1. bare (0001) face of beta-Si$_3$N$_4$, F atom (in F2S; bonded to S; F-S 1.57 Å) of reacted SF6 (split into F2S (on N) and 4 × F (on Si)), adsorbate coverage of 0.67 per nm²: HSE06 ΔSCF on r²SCAN+rVV10 geometries (remark: not checked against measurements; the surface is metastable, as it has a lower form; other products may be lower) F 1s XPS chemical shift referenced to the F atom bonded to S in the free SF$_6$ molecule -2.07 eV
2. clean bixbyite In$_2$O$_3$(111) surface, F atom (bonded to 2 In of the surface) of reacted HF (split into F (on In) and H (on O)), adsorbate coverage of 0.56 per nm²: HSE06 ΔSCF on r²SCAN+rVV10 geometries (remark: not checked against measurements; other products may be lower) F 1s XPS chemical shift referenced to the F atom bonded to H in the free HF molecule -5.70 eV
3. bare (0001)-oriented cobalt surface, F atom (bonded to Hf, and to Co of the surface; one of 2 alike) of intact adsorbed HfF4, adsorbate coverage of 1.19 per nm²: RPBE ΔSCF on r²SCAN+rVV10 geometries (remark: not checked against measurements) F 1s binding energy shift relative to F bonded to Hf in gas-phase HfF$_4$ (work function of the adsorbate-free surface added) -3.56 eV
4. bare (101) surface of anatase TiO$_2$, F atom (bonded to C; one of 4 alike) of intact adsorbed hexafluorobutadiene, adsorbate coverage of 0.86 per nm²: PBEsol ΔSCF on r²SCAN+rVV10 geometries (remark: not checked against measurements; at best metastable, as a reacted form is lower) F 1s core-electron binding-energy shift relative to molecular C$_4$F$_6$ in the gas phase, F bound to C at 1.31 Å -0.39 eV
5. Ge(100)-(2×1), with one H on each dimer atom, F atom (bonded to Ge of the surface; F-surface Ge 1.80 Å) of reacted XeF2 (split into Xe (with no bond to the surface) and 2 × F (on Ge)), coverage 0.78 per nm²: PBEsol ΔSCF on r²SCAN+rVV10 geometries (remark: not checked against measurements; other products may be lower) F 1s XPS chemical shift referenced to the F atom bonded to Xe in the free XeF$_2$ molecule -2.87 eV
6. HfO$_2$($\bar{1}$11) (monoclinic, hydroxylated, 2.3 terminal OH + 2.3 bridging OH + 2.3 H$_2$O per nm²), F atom (bonded to Mo; one of 2 alike) of intact adsorbed MoF6, adsorbate coverage of 0.76 per nm²: r²SCAN ΔSCF on r²SCAN+rVV10 geometries (remark: not checked against measurements; a bond of the surface opens; less sure, as electrons probably drifted into a level that the hole pulls down) F 1s XPS chemical shift referenced to the F atom bonded to Mo in the free MoF$_6$ molecule -3.51 eV, final-state effect on the F 1s core-electron binding energy shift from F bonded to Mo in gaseous MoF$_6$ -1.58 eV
7. bare Si(100), with buckled dimers (p(2×2)), F atom (bonded to C; one of 6 alike) of intact adsorbed hexafluoroacetylacetone (enol), coverage 0.85 per nm²: HSE06 ΔSCF on r²SCAN+rVV10 geometries (remark: not checked against measurements) core-level F 1s binding-energy shift relative to F bonded to C in gaseous Hhfac, a mean over 6 such atoms -1.46 eV
8. bare wurtzite ZnO(10$\bar{1}$0) surface, F atom (in F5Mo; bonded to Mo; F-Mo 1.85 Å; one of 2 alike) of reacted MoF6 (split into F5MoO (with O from the slab, on Zn) and F (on Zn)), adsorbate coverage of 0.75 per nm²: PBEsol ΔSCF on r²SCAN+rVV10 geometries (remark: not checked against measurements; other products may be lower; less sure, as electrons probably drifted into a level that the hole pulls down) F 1s XPS chemical shift referenced to the F atom bonded to Mo in the free MoF$_6$ molecule -2.66 eV
9. bare (111)-oriented copper surface, F atom (in F5Mo; bonded to Mo, and to Cu of the surface; F-Mo 1.94 Å, F-surface Cu 2.14 Å; one of 2 alike) of the adsorbed product of the step MoF6 → MoF5* + F*, adsorbate coverage of 1.14 per nm²: PBEsol ΔSCF on r²SCAN+rVV10 geometries (remark: not checked against measurements; may be in another magnetic state; the product may have lower forms) F 1s binding energy shift relative to F bonded to Mo in gas-phase MoF$_6$ (work function of the adsorbate-free surface added) -4.40 eV
10. hydroxylated hexagonal La$_2$O$_3$(0001) (10.0 OH/nm²), F atom (bonded to C; one of 6 alike) of intact adsorbed hexafluoroacetylacetone (enol), adsorbate coverage of 0.83 per nm²: HSE06 ΔSCF on r²SCAN+rVV10 geometries (remark: not checked against measurements; one of several forms of this termination; the surface is metastable, as it has a lower form; a bond of the surface opens; a little less sure, as it converged slowly) core-level F 1s binding-energy shift relative to F bonded to C in gaseous Hhfac, a mean over 6 such atoms -2.46 eV
11. Cl-terminated Si$_{0.5}$Ge$_{0.5}$(100)-(2×1) (one Cl per dimer atom), F atom (bonded to Si of the surface; F-surface Si 1.61 Å) of reacted F2 (split into 2 × F (on Si)), adsorbate coverage of 0.82 per nm²: HSE06 ΔSCF on r²SCAN+rVV10 geometries (remark: not checked against measurements; one random arrangement of the alloy; other products may be lower) chemical shift ΔE$_b$ of the fluorine 1s binding energy relative to fluorine bonded to fluorine in F$_2$ vapour -5.65 eV
12. pristine monoclinic ZrO$_2$($\bar{1}$11), F atom (in F4W; bonded to W, and to Zr of the surface; F-W 2.18 Å, F-surface Zr 2.10 Å) of the adsorbed product of the step WF5* → WF4* + F* (earlier: WF6 dissociates at its bond to F), adsorbate coverage of 0.75 per nm²: HSE06 ΔSCF on r²SCAN+rVV10 geometries (remark: not checked against measurements; the product may have lower forms) F 1s XPS chemical shift referenced to the F atom bonded to W in the free WF$_6$ molecule -3.68 eV
13. bare GaN(10-10), F atom (in C5HF6O2; bonded to C; F-C 1.31 Å; one of 2 alike) of reacted hexafluoroacetylacetone (enol) (split into C5HF6O2 (on Ga and N) and H (on N)), coverage 1.01 per nm²: PBEsol ΔSCF on r²SCAN+rVV10 geometries (remark: not checked against measurements; other products may be lower) core-level F 1s binding-energy shift relative to F bonded to C in gaseous Hhfac, a mean over 3 such atoms -0.92 eV
14. bare β-Ga2O3(010), F atom (bonded to Mo; F-Mo 1.86 Å) of intact adsorbed MoF6, coverage 0.73 per nm²: r²SCAN ΔSCF on r²SCAN+rVV10 geometries (remark: not checked against measurements; the surface is metastable, as it has a lower form; partly dissociated, with a bond stretched by over 18%; at best metastable, as a reacted form is lower; a bond of the surface opens; less sure, as electrons probably drifted into a level that the hole pulls down) F 1s XPS chemical shift referenced to the F atom bonded to Mo in the free MoF$_6$ molecule -3.24 eV, final-state effect on the F 1s core-electron binding energy shift from F bonded to Mo in gaseous MoF$_6$ -1.33 eV
15. F/AlN(0001) at θ = 0.75 F per surface Al, F atom (bonded to 2 Al of the surface) of reacted CF2 (split into C (on Al and N) and 2 × F (on Al)), adsorbate coverage of 1.00 per nm²: PBEsol ΔSCF on r²SCAN+rVV10 geometries (remark: not checked against measurements; the slab has an unscreened polarization field; other products may be lower) F 1s XPS chemical shift referenced to the F atom bonded to C in the free CF$_2$ molecule -1.76 eV
16. bare Al(111), F atom (in F5W; bonded to W, and to Al of the surface; one of 3 alike) of the adsorbed product of the step WF6 → WF5* + F*, coverage 0.91 per nm²: PBEsol ΔSCF on r²SCAN+rVV10 geometries (remark: not checked against measurements; the product may have lower forms) F 1s binding energy shift relative to F bonded to W in gas-phase WF$_6$ (work function of the adsorbate-free surface added) -3.78 eV